Q: What does DFT-r2SCAN give for the (221) facet of B2 MgPd?
A: The E_surf is 1.37 J/m².

Task: estimate the DFT-r2SCAN result for the (21-30) surface of Cs2PtC2 [P-3m1].
Answer: E_surf 0.31 J/m²